According to DFT (PBEsol), perovskite CaTiO$_{3}$:Bi,Li (1 Bi_Ca + 1 Li_Ca per 8 f.u.) (minimum-energy configuration among those sampled, fully optimized, Pm symmetry, a ≤ b ≤ c in pseudocubic notation, monodomain, clamped-cell response at 0 K) (remark: the same calculation in r2SCAN+rVV10 missed its lab check; the perovskite cell's tilts and polarity may come from its cation order; the cell is polar, so this may be a frozen ferroelectric's response; r2SCAN+rVV10 overestimates undoped CaTiO3's permittivity) has an average static permittivity ⟨ε$_{s}$⟩ of 132, a zero-frequency relative permittivity along a of 191, a static dielectric tensor component ε$_{bb}$ of 149 and a static permittivity parallel to the c axis of 54.8.
At the DFT (LDA) level, perovskite SrTiO3 with 1 Ba for Sr and 1 Zr for Ti in 8 formula units (one quasi-random cell, stress-free, space group R3, pseudocubic axes a ≤ b ≤ c, single domain at 0 K and fixed strain) (remark: the same calculation in r2SCAN+rVV10 missed its lab check; the cell is polar, so this may be a frozen ferroelectric's response; omits the quantum motion that keeps real SrTiO3 non-polar) shows an average static permittivity ⟨ε$_{s}$⟩ of 104, a zero-frequency relative permittivity along a of 104, a static dielectric tensor component ε$_{bb}$ of 104 and a static permittivity parallel to the c axis of 104.
According to r2SCAN+rVV10, P21/c ZrO$_{2}$ with 6.25% of the cations replaced by Y and 3.12% by W (fully relaxed Zr$_{29}$Y$_{2}$WO$_{64}$ supercell, one special quasi-random structure) has a direction-averaged clamped-strain static permittivity of 20.3, a smallest eigenvalue of the static ε$_{r}$ tensor at zero strain change of 16.3, a middle principal static relative permittivity at fixed strain of 21.4 and a largest eigenvalue of the static dielectric tensor at fixed strain of 23.2.
According to DFT (r2SCAN), tetragonal P42/nmc ZrO$_{2}$ with Ba and W substituting 3.12% and 3.12% of the cations, respectively (fully relaxed Zr$_{30}$BaWO$_{64}$ supercell, one special quasi-random structure) (remark: the same calculation in r2SCAN+rVV10 missed its lab check; the tetragonal cell is distorted, and is tetragonal only on average; functionals disagree widely) has a direction-averaged clamped-strain static permittivity of 69.1, a smallest eigenvalue of the static ε$_{r}$ tensor at zero strain change of 19.9, a middle principal static relative permittivity at fixed strain of 84.9 and a largest eigenvalue of the static dielectric tensor at fixed strain of 102.6.
According to DFT (LDA), tetragonal (P42/nmc) Hf0.5Zr0.5O2 with Sr on 3.12% of the cation sites, compensating vacancies on 1.56% of the O sites and uncompensated vacancies on 1.56% of the O sites (stress-free, one quasi-random Zr16Hf15SrO62 cell) (remark: the same calculation in r2SCAN+rVV10 missed its lab check; the tetragonal cell is distorted, and is tetragonal only on average; linear only in small fields) has a direction-averaged clamped-strain static permittivity of 32.9, a smallest eigenvalue of the static ε$_{r}$ tensor at zero strain change of 25.9, a middle principal static relative permittivity at fixed strain of 32.1 and a largest eigenvalue of the static dielectric tensor at fixed strain of 40.7.
At the r2SCAN+rVV10 level, the tetragonal (P42/nmc) phase of Hf$_{0.25}$Zr$_{0.75}$O$_{2}$ doped with La on 6.25% of cation sites, with 1.56% of the O sites vacant for charge compensation (fully relaxed Zr$_{23}$Hf$_{7}$La$_{2}$O$_{63}$ supercell, one special quasi-random structure) (remark: this method missed its lab check) shows a direction-averaged clamped-strain static permittivity of 69.1, a smallest eigenvalue of the static ε$_{r}$ tensor at zero strain change of 21.1, a middle principal static relative permittivity at fixed strain of 60.7 and a largest eigenvalue of the static dielectric tensor at fixed strain of 125.6.
According to hybrid DFT (HSE06), the tetragonal (P42/nmc) phase of Hf$_{0.25}$Zr$_{0.75}$O$_{2}$ doped with Ca on 6.25% of cation sites, with 3.12% of the O sites vacant for charge compensation (fully relaxed Zr$_{23}$Hf$_{7}$Ca$_{2}$O$_{62}$ supercell, one special quasi-random structure) (remark: the same calculation in r2SCAN+rVV10 missed its lab check; the tetragonal cell is distorted, and is tetragonal only on average) has a direction-averaged clamped-strain static permittivity of 35.3, a smallest eigenvalue of the static ε$_{r}$ tensor at zero strain change of 26.2, a middle principal static relative permittivity at fixed strain of 30.2 and a largest eigenvalue of the static dielectric tensor at fixed strain of 49.4.
According to DFT (LDA), rock-salt MgO with 1 Sc for Mg and 1 N for O in 16 formula units (lowest arrangement found, stress-free, space group I4mm, pseudocubic axes a ≤ b ≤ c, single domain at 0 K and fixed strain) (remark: the same calculation in r2SCAN+rVV10 missed its lab check; r2SCAN+rVV10 misses the rise in permittivity seen in real (Be,Mg)O films) has an average static permittivity ⟨ε$_{s}$⟩ of 10.7, a zero-frequency relative permittivity along a of 10.6, a static dielectric tensor component ε$_{bb}$ of 10.6 and a static permittivity parallel to the c axis of 10.9.
At the DFT (LDA) level, O-deficient, C-doped tetragonal ZrO$_{2}$ (P42/nmc) with 3.12% C on anion sites and 3.12% compensating vacancies on O sites (σ = 0, Zr$_{32}$C$_{2}$O$_{60}$ supercell) (remark: the same calculation in r2SCAN+rVV10 missed its lab check) shows a direction-averaged clamped-strain static permittivity of 37.1, a smallest eigenvalue of the static ε$_{r}$ tensor at zero strain change of 23.0, a middle principal static relative permittivity at fixed strain of 42.2 and a largest eigenvalue of the static dielectric tensor at fixed strain of 46.1.
At the DFT (LDA) level, tetragonal P42/nmc HfO$_{2}$ with Si and Ce substituting 3.12% and 3.12% of the cations, respectively (fully relaxed Hf$_{30}$SiCeO$_{64}$ supercell, one special quasi-random structure) (remark: the same calculation in r2SCAN+rVV10 missed its lab check; the tetragonal cell is distorted, and is tetragonal only on average) shows a direction-averaged clamped-strain static permittivity of 29.5, a smallest eigenvalue of the static ε$_{r}$ tensor at zero strain change of 19.7, a middle principal static relative permittivity at fixed strain of 30.6 and a largest eigenvalue of the static dielectric tensor at fixed strain of 38.2.
At the DFT (r2SCAN) level, polar o-ZrO$_{2}$ co-doped on the cation sublattice with Sc (12.5%) and W (6.25%) (fully relaxed Zr$_{26}$Sc$_{4}$W$_{2}$O$_{64}$ supercell, one special quasi-random structure) shows a direction-averaged clamped-strain static permittivity of 27.2, a static dielectric constant for E ∥ a (long axis), clamped cell of 21.9, a static relative permittivity ε$_{r}$ along the b axis at constant strain of 29.9 and a static k value along the polar c axis at fixed strain of 29.9.
At the r2SCAN+rVV10 with PBEsol's Born charges and ε∞ level, Nd/Al co-doped SrTiO$_{3}$ perovskite (1 Nd replacing Sr and 1 Al replacing Ti per 8 f.u.) (monodomain at 0 K and constant strain, one unstressed quasi-random configuration, SG P1, pseudocubic lattice parameters a ≤ b ≤ c) (remark: this method missed its lab check; the cell is polar, so this may be a frozen ferroelectric's response; omits the quantum motion that keeps real SrTiO3 non-polar) shows an average static permittivity ⟨ε$_{s}$⟩ of 190, a zero-frequency relative permittivity along a of 209, a static dielectric tensor component ε$_{bb}$ of 184 and a static permittivity parallel to the c axis of 176.
According to hybrid DFT (HSE06), polar o-Hf$_{0.5}$Zr$_{0.5}$O$_{2}$ co-doped on the cation sublattice with Y (12.5%) and Mo (6.25%) (fully relaxed Hf$_{13}$Zr$_{13}$Y$_{4}$Mo$_{2}$O$_{64}$ supercell, one special quasi-random structure) has a direction-averaged clamped-strain static permittivity of 25.0, a static dielectric constant for E ∥ a (long axis), clamped cell of 19.7, a static relative permittivity ε$_{r}$ along the b axis at constant strain of 27.5 and a static k value along the polar c axis at fixed strain of 27.7.
According to r2SCAN+rVV10, Hf$_{0.5}$Zr$_{0.5}$O$_{2}$:(Ta,N) in the polar Pca2₁ phase, 12.5% cation-site Ta and 6.25% anion-site N (fully relaxed Hf$_{14}$Zr$_{14}$Ta$_{4}$O$_{60}$N$_{4}$ supercell, one special quasi-random structure) has a direction-averaged clamped-strain static permittivity of 24.4, a static dielectric constant for E ∥ a (long axis), clamped cell of 21.4, a static relative permittivity ε$_{r}$ along the b axis at constant strain of 25.7 and a static k value along the polar c axis at fixed strain of 26.2.
According to DFT (PBEsol), tetragonal (P42/nmc) Hf0.25Zr0.75O2 with La on 12.5% of the cation sites and compensating vacancies on 3.12% of the O sites (stress-free, one quasi-random Zr21Hf7La4O62 cell) (remark: the same calculation in r2SCAN+rVV10 missed its lab check; the tetragonal cell is distorted, and is tetragonal only on average) has a direction-averaged clamped-strain static permittivity of 36.2, a smallest eigenvalue of the static ε$_{r}$ tensor at zero strain change of 30.2, a middle principal static relative permittivity at fixed strain of 34.2 and a largest eigenvalue of the static dielectric tensor at fixed strain of 44.2.
According to hybrid DFT (HSE06), Pca2₁ Hf$_{0.25}$Zr$_{0.75}$O$_{2}$ with 3.12% Ti on the cation sites (fully relaxed Zr$_{24}$Hf$_{7}$TiO$_{64}$ supercell, one special quasi-random structure) has a direction-averaged clamped-strain static permittivity of 25.0, a static dielectric constant for E ∥ a (long axis), clamped cell of 21.1, a static relative permittivity ε$_{r}$ along the b axis at constant strain of 27.0 and a static k value along the polar c axis at fixed strain of 26.9.
According to r2SCAN+rVV10 with PBEsol's Born charges and ε∞, Na/Nb co-doped CaTiO$_{3}$ perovskite (4 Na replacing Ca and 4 Nb replacing Ti per 8 f.u.) (monodomain at 0 K and constant strain, one unstressed quasi-random configuration, SG P1, pseudocubic lattice parameters a ≤ b ≤ c) (remark: this method missed its lab check; the perovskite cell's tilts and polarity may come from its cation order; the cell is polar, so this may be a frozen ferroelectric's response; its force constants are noisier than usual; r2SCAN+rVV10 overestimates undoped CaTiO3's permittivity) has an average static permittivity ⟨ε$_{s}$⟩ of 132, a zero-frequency relative permittivity along a of 163, a static dielectric tensor component ε$_{bb}$ of 116 and a static permittivity parallel to the c axis of 118.
At the DFT (LDA) level, rutile TiO2 with 1 Zn for Ti and 2 Ta for Ti in 16 formula units (lowest arrangement found, stress-free, space group Cm, the ideal rutile cell's axes a ≤ b, single domain at 0 K and fixed strain) (remark: the same calculation in r2SCAN+rVV10 missed its lab check; the rutile cell can't hold a distortion that may lower it; a very soft mode makes the permittivity uncertain along one axis; functionals disagree on how polar it is; the cell is polar, so this may be a frozen ferroelectric's response; undoped rutile TiO2 comes out much too soft) shows an average static permittivity ⟨ε$_{s}$⟩ of 273, a zero-frequency relative permittivity along a of 151, a static dielectric tensor component ε$_{bb}$ of 151 and a static permittivity parallel to the c axis of 520.
At the DFT (r2SCAN) level, monoclinic P21/c HfO$_{2}$ with 3.12% anion-site N doping and 1.56% of O sites vacant for charge compensation (epitaxially matched to polar-phase (001) at 0% in-plane biaxial strain, oriented to minimize its own energy, Hf$_{32}$O$_{61}$N$_{2}$ cell) (remark: not checked against measurements) shows a direction-averaged clamped-strain static permittivity of 17.6, an ε$_{⊥}$ at constant strain (long axis ∥ film normal, twofold axis in the film plane) of 15.3, an ε$_{∞}$ (mean) of 4.64, a smallest eigenvalue of the static ε$_{r}$ tensor at zero strain change of 14.9, a middle principal static relative permittivity at fixed strain of 18.8 and a largest eigenvalue of the static dielectric tensor at fixed strain of 19.2.
At the r2SCAN+rVV10 level, ZrO$_{2}$ (polar orthorhombic Pca2₁) doped with Sc on 12.5% of the cation sublattice and charge-balanced by vacancies on 3.12% of O sites ((111) layer biaxially strained by 0%, one Zr$_{28}$Sc$_{4}$O$_{62}$ quasirandom cell, no configurational averaging) (remark: not checked against measurements; the polar phase is strongly distorted) shows a direction-averaged clamped-strain static permittivity of 31.7, a low-frequency dielectric constant along the growth direction at constant strain of 30.9, an ε$_{∞}$ (mean) of 4.94, a static dielectric constant for E ∥ a (long axis), clamped cell of 21.4, a static relative permittivity ε$_{r}$ along the b axis at constant strain of 27.2 and a static k value along the polar c axis at fixed strain of 46.5.
At the DFT (r2SCAN) level, monoclinic ZrO$_{2}$, space group P21/c, doped with calcium (6.25% of cation sites) and containing 3.12% compensating oxygen vacancies (ε$_{xx}$ = ε$_{yy}$ = +2% referred to the polar phase's (001) plane, this phase's own lowest-energy orientation, one SQS realization, Zr$_{30}$Ca$_{2}$O$_{62}$) (remark: not checked against measurements) shows a direction-averaged clamped-strain static permittivity of 19.7, an ε$_{zz}$(0) at fixed strain, z along the film normal, long and twofold axes perpendicular to z of 21.7, an ε$_{∞}$ (mean) of 4.71, a smallest eigenvalue of the static ε$_{r}$ tensor at zero strain change of 16.8, a middle principal static relative permittivity at fixed strain of 20.5 and a largest eigenvalue of the static dielectric tensor at fixed strain of 21.7.
At the DFT (PBEsol) level, the Ruddlesden-Popper phase Ca$_{4}$Ti$_{3}$O$_{10}$ ((001) film at +2% biaxial strain, space group Pc, the ideal Ruddlesden-Popper cell's axes a ≤ b, single domain at 0 K and fixed strain) (remark: the same calculation in r2SCAN+rVV10 missed its lab check; the Ruddlesden-Popper cell can't hold tilts that may lower it; the cell is polar, so this may be a frozen ferroelectric's response) shows an average static permittivity ⟨ε$_{s}$⟩ of 61.5, a static dielectric constant ε$_{s}$ normal to the film plane of 30.8, a zero-frequency relative permittivity along a of 76.8, a static dielectric tensor component ε$_{bb}$ of 76.8 and a static permittivity parallel to the c axis of 30.8.
At the DFT (r2SCAN) level, polar orthorhombic (Pca21) Hf0.5Zr0.5O2 with Al on 6.25% of the cation sites and Ta on 6.25% of the cation sites ((001) film at 0% biaxial strain, one quasi-random Hf14Zr14Al2Ta2O64 cell) (remark: not checked against measurements) shows a direction-averaged clamped-strain static permittivity of 24.6, a low-frequency dielectric constant along the growth direction at constant strain of 26.8, an ε$_{∞}$ (mean) of 4.84, a static dielectric constant for E ∥ a (long axis), clamped cell of 20.1, a static relative permittivity ε$_{r}$ along the b axis at constant strain of 27.0 and a static k value along the polar c axis at fixed strain of 26.8.
According to DFT (LDA), P21/c Hf$_{0.5}$Zr$_{0.5}$O$_{2}$ with 12.5% of the cations replaced by La and 6.25% by Mo (fully relaxed Hf$_{13}$Zr$_{13}$La$_{4}$Mo$_{2}$O$_{64}$ supercell, one special quasi-random structure) (remark: the monoclinic phase is strongly distorted) has a direction-averaged clamped-strain static permittivity of 26.5, a smallest eigenvalue of the static ε$_{r}$ tensor at zero strain change of 19.6, a middle principal static relative permittivity at fixed strain of 28.5 and a largest eigenvalue of the static dielectric tensor at fixed strain of 31.3.
At the DFT (PBEsol) level, monoclinic HfO$_{2}$, space group P21/c, doped with yttrium (12.5% of cation sites) and containing 3.12% compensating oxygen vacancies (ε$_{xx}$ = ε$_{yy}$ = -2% referred to the polar phase's (001) plane, this phase's own lowest-energy orientation, one SQS realization, Hf$_{28}$Y$_{4}$O$_{62}$) (remark: not checked against measurements) shows a direction-averaged clamped-strain static permittivity of 17.2, an ε$_{⊥}$ at constant strain (long axis ∥ film normal, twofold axis in the film plane) of 15.5, an ε$_{∞}$ (mean) of 4.85, a smallest eigenvalue of the static ε$_{r}$ tensor at zero strain change of 15.2, a middle principal static relative permittivity at fixed strain of 17.8 and a largest eigenvalue of the static dielectric tensor at fixed strain of 18.8.
At the DFT (PBEsol) level, perovskite CaTiO$_{3}$:Bi,Na (1 Bi_Ca + 1 Na_Ca per 8 f.u.) (minimum-energy configuration among those sampled, fully optimized, Pm symmetry, a ≤ b ≤ c in pseudocubic notation, monodomain, clamped-cell response at 0 K) (remark: the same calculation in r2SCAN+rVV10 missed its lab check; the perovskite cell's tilts and polarity may come from its cation order; the cell is polar, so this may be a frozen ferroelectric's response; r2SCAN+rVV10 overestimates undoped CaTiO3's permittivity) shows an average static permittivity ⟨ε$_{s}$⟩ of 279, a zero-frequency relative permittivity along a of 382, a static dielectric tensor component ε$_{bb}$ of 344 and a static permittivity parallel to the c axis of 111.
At the r2SCAN+rVV10 level, polar orthorhombic (Pca21) Hf0.5Zr0.5O2 with Y on 6.25% of the cation sites and P on 6.25% of the cation sites (stress-free, one quasi-random Hf14Zr14Y2P2O64 cell) shows a direction-averaged clamped-strain static permittivity of 23.2, a static dielectric constant for E ∥ a (long axis), clamped cell of 20.0, a static relative permittivity ε$_{r}$ along the b axis at constant strain of 23.3 and a static k value along the polar c axis at fixed strain of 26.4.
At the hybrid DFT (HSE06) level, HfO$_{2}$ (polar orthorhombic Pca2₁) doped with Tm on 6.25% of the cation sublattice and charge-balanced by vacancies on 1.56% of O sites (fully relaxed Hf$_{30}$Tm$_{2}$O$_{63}$ supercell, one special quasi-random structure) shows a direction-averaged clamped-strain static permittivity of 20.8, a static dielectric constant for E ∥ a (long axis), clamped cell of 18.3, a static relative permittivity ε$_{r}$ along the b axis at constant strain of 22.0 and a static k value along the polar c axis at fixed strain of 22.0.
According to DFT (PBEsol), tetragonal (P42/nmc) ZrO2 with Sr on 3.12% of the cation sites and Nb on 6.25% of the cation sites (stress-free, one quasi-random Zr29Nb2SrO64 cell) (remark: the same calculation in r2SCAN+rVV10 missed its lab check) has a direction-averaged clamped-strain static permittivity of 46.2, a smallest eigenvalue of the static ε$_{r}$ tensor at zero strain change of 22.1, a middle principal static relative permittivity at fixed strain of 55.9 and a largest eigenvalue of the static dielectric tensor at fixed strain of 60.7.
According to r2SCAN+rVV10 with PBEsol's Born charges and ε∞, Na/Nb co-doped BaTiO$_{3}$ perovskite (1 Na replacing Ba and 1 Nb replacing Ti per 8 f.u.) (single stress-free SQS, space group R3m, pseudocubic axes a ≤ b ≤ c, single-domain response at 0 K and constant strain) (remark: this method missed its lab check; the cell is polar, so this may be a frozen ferroelectric's response) has an average static permittivity ⟨ε$_{s}$⟩ of 75.3, a zero-frequency relative permittivity along a of 75.3, a static dielectric tensor component ε$_{bb}$ of 75.3 and a static permittivity parallel to the c axis of 75.3.
According to hybrid DFT (HSE06), tetragonal P42/nmc ZrO$_{2}$ co-doped with Y on 3.12% of cation sites and H on 1.56% of anion sites (fully relaxed Zr$_{31}$YO$_{63}$H supercell, one special quasi-random structure) (remark: the same calculation in r2SCAN+rVV10 missed its lab check) has a direction-averaged clamped-strain static permittivity of 51.6, a smallest eigenvalue of the static ε$_{r}$ tensor at zero strain change of 18.7, a middle principal static relative permittivity at fixed strain of 68.0 and a largest eigenvalue of the static dielectric tensor at fixed strain of 68.1.
According to DFT (r2SCAN), HfO$_{2}$:(Gd,F) in the polar Pca2₁ phase, 12.5% cation-site Gd and 6.25% anion-site F (fully relaxed Hf$_{28}$Gd$_{4}$O$_{60}$F$_{4}$ supercell, one special quasi-random structure) has a direction-averaged clamped-strain static permittivity of 21.2, a static dielectric constant for E ∥ a (long axis), clamped cell of 19.1, a static relative permittivity ε$_{r}$ along the b axis at constant strain of 22.3 and a static k value along the polar c axis at fixed strain of 22.3.